Calculated properties

Mg4MoTeO10 (#38) by HSEsol (remark: doubtful: the cell and its end members may not have kept one structure) => energy of mixing from Mg2TeO5 and Mg2MoO5 in the Cmcm structure 2.455 meV/atom